Computed values

With HSE06 on r2SCAN+rVV10 geometries, we obtain for Hf-doped SrTiO3 perovskite (2 Hf replacing Ti per 8 f.u.) (one quasi-random cell, stress-free, space group Cc) (remark: not checked against measurements; functionals give different space groups) a calculated energy band gap of 3.8 eV.
Calculations on a full inhibitor layer of 1,3-dimethylimidazol-2-ylidene (bound by IMe → C5H7N2* + ½ H2) on bare (0001) face of ruthenium (1.57 nm² supercell, coverage of 3.8 molecules/nm²) with r2SCAN+rVV10 yield a largest pinhole diameter after desorption of the least strongly bound molecule of 2.9 Å, a fraction of surface area covered by the molecules' vdW spheres of 0.98, a diameter of the largest opening between the molecules of 0.9 Å and a ⟨z_top⟩ of the adsorbed molecules relative to the surface of 5.3 Å.
With binary-encounter-Bethe (BEB) theory on Hartree-Fock orbitals with an ωB97M-V threshold, we obtain for gaseous CI2 (name: diiodomethylene) (remark: not checked against measurements) a total electron-impact ionization cross section at 10 eV of 0.268 Å², a total electron-impact ionization cross section at 12 eV of 1.37 Å², a total electron-impact ionization cross section at 15 eV of 3.58 Å², a total electron-impact ionization cross section at 20 eV of 6.66 Å², a total electron-impact ionization cross section at 30 eV of 10.1 Å² and a total electron-impact ionization cross section at 50 eV of 12.1 Å².
Calculations on a Hf atom (in H2HfI2N; bonded to N and 2 I, and to 2 O of the surface) of the adsorbed product of the step O-HfI3* + NH3 → O-HfI2(NH2)* + HI (earlier: HfI4 binds at O-H and loses I as HI) on α-cristobalite SiO2(101) with 4.9 single silanols per nm² (coverage 0.61 per nm²) with r2SCAN on r2SCAN+rVV10 geometries (remark: the product may have lower forms) yield a Hf Bader charge (ground state) of 2.35 e, a Hf Bader charge (core-hole state, incl. hole charge) of 2.29 e and a Bader electron gain ΔN of the adsorbate in response to core ionization (overestimates the transferred charge) of 0.27.
With r2SCAN, we obtain for P on Si's site next to a vacancy of Si in beta-Si3N4 (P63/m) (charge -3, atom: P with 4 N at 1.50 to 1.72 Å, part of the defect) a net Bader charge on P in the ground state of 3.43 e.
With ωB97M-V//PBE0-D3(BJ), we obtain for the gas-phase reaction Ge(OMe)2 → Ge(OMe) + OMe (remark: not checked against measurements) a bond-breaking enthalpy at 298 K of 379.6 kJ mol⁻¹, a ΔG (298 K, 1 bar) of 331 kJ mol⁻¹, a ΔG (500 K, 1 bar) of 297 kJ mol⁻¹ and a ΔG (700 K, 1 bar) of 263 kJ mol⁻¹.
Calculations on a Ga atom (bonded to 4 O; to 5 O without the defect; 2.00 Å from the defect) at an O vacancy (charge +2; the missing O was bonded to 1 In and 2 Ga; nearest metals Ga at 1.9 Å, Ga at 2.0 Å, In at 2.4 Å, Ga at 3.3 Å and Ga at 3.5 Å) in amorphous InGaZnO4 of low density (4.75 g/cm³) with LAK on r2SCAN geometries (remark: such values missed their lab check; a learned potential made the glass) yield a gallium-71 quadrupolar coupling C_Q of 20.0 MHz.
With PBEsol on rescaled r2SCAN geometries, we obtain for an extra O atom in amorphous Ru72B28 (mean over cells, without zero-point energy) (remark: not checked against measurements; leaves out a cell with no converged saddle; for H in metallic glasses such barriers are mostly above the measured ones; a learned potential made the glass) a permeability activation energy E_Φ per atom referenced to ³O2(g) of 1.02 eV and an activation energy for diffusion of 1.55 eV.
Calculations on HfO2:(Ta,N) in the polar Pca2₁ phase, 6.25% cation-site Ta and 3.12% anion-site N (cell and ions relaxed to zero stress, single Hf30Ta2O62N2 SQS cell) with r2SCAN (remark: not checked against measurements) yield an a of 5.246 Å, a lattice parameter b of 5.020 Å and a c-axis lattice constant of 5.057 Å.
Calculations on an H atom (of a hydroxyl; nearest O at 1.005 and 1.59 Å; its O has In at 2.24 Å (which has 6 O), In at 2.26 Å (6 O), In at 2.28 Å (3 O)) at interstitial H (charge -1; as a hydroxyl; nearest metals In at 2.6 Å, Zn at 2.7 Å, In at 2.8 Å, Zn at 2.8 Å and Zn at 2.9 Å) in amorphous InZnO_x (In/Zn = 1/2) with HSE06 on r2SCAN geometries (remark: such values missed their lab check, which had only other elements; a learned potential made the glass; metals trap two of the electrons, and in HSE06 such forms are almost never as stable as charge +1; includes a lasting rearrangement of the glass) yield a quadrupolar coupling C_Q(²H) of 0.186 MHz and a quadrupole asymmetry parameter η of 0.03.
With DD-RSH-CAM, we obtain for an Ar_i center in cubic indium arsenide (F-43m, #216) a closest argon–indium distance, charge state 0 of 2.81 Å.
Calculations on a free-standing (001) film of 6 cation layers cut from non-polar orthorhombic (Pbcn) HfO2 (indexed on a 4.9 × 5.7 × 5.2 Å cell, with 2 H2O taken up on each face per 28 Å² cell) with LDA on r2SCAN+rVV10 geometries (remark: not checked against measurements; sensitive to the arrangement of H) yield an absolute vacuum-level difference between the two surfaces of 0.00 eV.
Calculations on the etch step (*Si)GeHF2 → *SiF + GeHF(g) (GeHF leaving) on Si(111) with one H bonded to every outermost Si atom (lateral cell area of 1.15 nm²) with ωB97M-V//r2SCAN+rVV10 (remark: r2SCAN+rVV10 missed its lab check on desorption) yield an E_rxn to the isolated products of 1.00 eV.
With HSE06, we obtain for an Y_Ge center in cristobalite-like germanium diselenide (I-42d, #122) a closest yttrium–selenium distance, charge state +1 of 2.69 Å, an off-centre displacement of the Y atom at charge +1 of 1.89 Å, a closest yttrium–selenium distance, charge state -1 of 2.70 Å and an off-centre displacement of the Y atom at charge -1 of 0.02 Å.
With PBEsol, we obtain for Zn diffusion along the Σ5 (210)[001] symmetric tilt grain boundary in fcc Al (remark: the same calculation in r2SCAN missed its lab check) a segregation energy from the Al lattice interior, most stable bulk site as reference (negative = stable segregation) of -0.19 eV.
With r2SCAN, we obtain for a single Cl atom inserted into amorphous Ta36Si14N50 (in one cell, at the highest saddle of the easiest endless path, with nearby atoms Ta 2.25, N 2.30, Ta 2.31, Ta 2.45, N 2.53, Ta 2.79 Å away) (remark: a learned potential made the glass) a Bader atomic charge q(Cl) of -0.69 e, a rough estimate of the partial volume of chlorine of 25.9 Å³ and a maximum host-atom displacement (N atom) of 1.17 Å.